AlB2-type HfB2 [P6/mmm]
functional: G0W0 from r²SCAN
remark: a lower bound
hot-hole lifetime at 2 eV (G0W0): 32.9 fs
hot-hole inelastic mean free path λh at 2 eV from one-shot GW: 26.0 nm